Simulation summary

Si(100)-(2×1):F with one F per dimer atom, etch step (*Si)2(*SiF)Si• + SF4(g) → (*Si)2(*SiF)SiF + SF3(g) (the dangling bond taking F from SF4), 1.18 nm² surface cell by transition-state theory on RPBE//r²SCAN+rVV10 (remark: r2SCAN+rVV10 missed its lab check on barriers; semilocal DFT tends to lower or remove radicals' barriers) → log10(r/s⁻¹) for barrier crossing per vacant site from the gas at 1 Torr and 25 °C -4.8, log10(r/s⁻¹) for barrier crossing per vacant site from the gas at 1 Torr and 250 °C -1.8, log10(r/s⁻¹) for barrier crossing per vacant site from the gas at 1 Torr and 600 °C 0.0
C14 YOs₂ by DFT-PBEsol (remark: not checked against measurements; the lattice has imaginary phonons at 295 K in one or more functionals) → ballistic-limit conductance per cross-sectional area, current crossing the (0001) plane 0.902 ×10¹⁵ S/m², ballistic-limit conductance per cross-sectional area, current crossing the (101̄0) plane 0.623 ×10¹⁵ S/m², ballistic-limit conductance per cross-sectional area, current crossing the (112̄0) plane 0.632 ×10¹⁵ S/m², ballistic-limit conductance per cross-sectional area, current crossing the (101̄1) plane 0.743 ×10¹⁵ S/m², orientation-averaged ballistic conductance per unit area 0.765 ×10¹⁵ S/m²
gas-phase dissociative electron attachment e⁻ + ScCl2(NMe2) → ScCl2 + NMe2⁻ by PBE0-D3(BJ)//ωB97X-D3(BJ) (remark: not checked against measurements) → thermochemical threshold at 0 K 3.48 eV
reaction SiHCl3* → SiHCl2* + Cl* on Si-terminated IrSi(011) (axes b < a < c) precovered with 2.5 CH2CHCH2 per nm², surface cell area 1.57 nm² by r²SCAN+rVV10//rev-vdW-DF2 (remark: the same calculation in rev-vdW-DF2 missed its lab check on clean surfaces' barriers; the barrier may be too high, as the path starts above the reactants' lowest state; the layer rearranges into a higher form than its reference, and a lower one may exist; the saddle is mainly another motion than the bond's breaking; further bonds break past the saddle) → forward barrier Ea,fwd, referenced to the adsorbed reactant 0.88 eV, reverse activation barrier from the separately adsorbed products 1.93 eV, energy of the activated complex relative to the reactant in the gas phase 0.46 eV
cubic diamond (carbon), Ni_C, +2 charge state, 1 × 10²⁰ defects per cm³, excluding phonon scattering by free carriers by r²SCAN + T-matrix and Boltzmann transport (remark: this method missed its lab check on dopants that give free carriers) → lattice thermal conductivity κL at 300 K in the mass-only approximation for defect scattering 659 W/m·K, κL (300 K, defect IFC perturbation only) 850 W/m·K
tetragonal (P4mm) PbZr₀.₅Ti₀.₅O₃(001) sandwiched between short-circuited Al(001) electrodes, 16 cation planes thick, ending in (Zr,Ti)O2 below and PbO above, ordered alloy, fcc Al strained to fit the film, abrupt single-domain model, polarized toward the top interface by LDA on r²SCAN+rVV10 geometries (remark: the same calculation in HSE06 missed its lab check; an electrode reconstructed; carriers spilled into the film in r2SCAN+rVV10, so barriers and fields reflect a pinned band edge, not the interface) → electron barrier Φe at the interface with negative bound polarization charge -0.21 eV, electron barrier Φe at the interface with positive bound polarization charge 0.60 eV, φBp at the interface where P points from the electrode into the film 2.54 eV, hole injection barrier at the electrode to which the polarization points 1.73 eV
amorphous In-Zn oxide (In:Zn = 5:1), Zn atom (neighbours O at 1.89, 2.02, 2.03 and 2.05 Å; nearest metal In at 2.77 Å; 1.33 Å from the defect) at an O vacancy (charge +2; the missing O was bonded to 3 In and 1 Zn; nearest metals Zn at 1.3 Å, In at 2.3 Å, In at 2.4 Å, In at 2.9 Å and Zn at 3.2 Å) by HSE06 on r²SCAN geometries (remark: such values missed their lab check; a learned potential made the glass; includes a lasting rearrangement of the glass) → ⁶⁷Zn quadrupolar coupling constant C_Q -25.4 MHz, ηQ 0.30
O + Zn(C₂H₅)₂ → OH + Zn(C₂H₄)(C₂H₅) (abstraction, gas phase) by ωB97M-V//ωB97X-D3(BJ) (remark: this method missed its lab check on activation energies; the saddle lies below the separated products) → activation enthalpy ΔH‡ at 298 K for the triplet pathway from isolated reactants -92.2 kJ/mol